At the RPBE//rev-vdW-DF2 level, HCl adsorption on the Ru/Si-terminated CsCl-type RuSi(110) surface bearing 8.2 Cl per nm² (slab area 0.97 × 10⁻¹⁴ cm² per cell) (remark: the same calculation in rev-vdW-DF2 missed its lab check on clean surfaces; the surface itself rearranges; the layer has a lower arrangement that the search missed; the search may have missed a lower arrangement of the layer; it binds differently on the clean surface) shows an adsorption energy relative to that on the clean surface (positive = destabilized) of -0.19 eV. At the rev-vdW-DF2 level, MoBr4 adsorbed on Mo(110) precovered with 3.6 C2H5 per nm² (1.12 nm² cell) (remark: this method missed its lab check on clean surfaces; an adsorbed state may be short-lived; it may split as it lands) shows an adsorption energy relative to that on the clean surface (positive = destabilized) of 1.46 eV.